{"formula": "Bi2Te3 (dibismuth tritelluride)", "sg": "R-3m, no. 166", "xc": "PBE+D3(BJ)", "lattice constant a [Å]": 4.386, "lattice constant c [Å]": 30.17, "density [g/cm³]": 7.936, "mean distance to the nearest neighbour [Å]": 3.103, "experimental value": "a = 4.38, c = 30.5 Å (rhombohedral), density = 7.859 g/cm³ (hexagonal, 298 K)"}